Computed values

[HSE06 on r2SCAN geometries] amorphous phase of InGaZnO4 (270 K/ps quench), hydroxyl's H at interstitial H (charge -1; with two electrons trapped on metals) (remark: such values missed their lab check, which had only other elements; a learned potential made the glass; some sites may ionize in a larger cell; some sites aren't minima in HSE06; most sites include a lasting rearrangement of the glass; most sites are probably less stable than at charge +1): size of the quadrupole coupling C_Q of ²H (mean over 32 sites) = 0.248 MHz, size of the quadrupole coupling C_Q of ²H (lowest of 32 sites) = 0.105 MHz, size of the quadrupole coupling C_Q of ²H (highest of 32 sites) = 0.319 MHz, scatter (1σ) of the size of the quadrupole coupling C_Q of ²H (over 32 sites) = 0.053 MHz, size of the quadrupole coupling C_Q of ²H (mean over the 3 sites where its O is bonded to 2 Ga and 1 Zn) = 0.238 MHz, size of the quadrupole coupling C_Q of ²H (mean over the 4 sites where its O is bonded to 2 In) = 0.230 MHz